Calculated properties

r²SCAN predicts that Pr2Cu5Al5 (space group Pmmm, #47) has a V/N of 17 Å3/atom.

AMSET (on r2SCAN's bands) predicts that MgHfO3 (space group R-3, #148) (wavelength: 213, thickness: 1200, diameter: 40, bias: 3, gap: HSE06, bands: semilocal) has a μn (photodiode) of 9.3 cm2/V·s and a photodiode hole mobility μh of 5.9 cm2/V·s.